r²SCAN+rVV10 gives ordered Cd0.25Zn0.75Se [P-4m2, no. 115] a cV(298 K) of 0.304 kJ/(kg K).
r2SCAN gives Ra2MgMoO6 (radium magnesium molybdenum oxide) [Fm-3m, no. 225] (300 K) a lattice contribution to the thermal conductivity of 5.6 W m-1 K-1, a phonon thermal conductivity of the isotopically pure crystal of 5.6 W m-1 K-1, a lattice thermal conductivity at a grain size of 100 nm of 3.6 W m-1 K-1, a phononic thermal diffusivity of 2.3 mm²/s, an isochoric heat capacity Cv of 2.41 MJ/(m³ K) and a heat-capacity-weighted anharmonic phonon linewidth as a percentage of frequency of 2.4.
r2SCAN predicts that potassium tetrafluoroscandate (KScF4) [C2/m, no. 12] has a total (electronic + ionic) dielectric constant of 7.2.
r²SCAN+rVV10 predicts that Sn5Se6 (tin selenide) [C2/m, no. 12] has a root-mean-square displacement of tin atoms along a at 298 K of 0.132 Å, an rms vibrational amplitude of Sn in the b direction at 298 K of 0.128 Å, a root-mean-square displacement of tin along the c axis at 298 K of 0.139 Å, a root-mean-square displacement of selenium atoms along a at 298 K of 0.133 Å, an rms vibrational amplitude of Se in the b direction at 298 K of 0.129 Å and a root-mean-square displacement of selenium along the c axis at 298 K of 0.137 Å.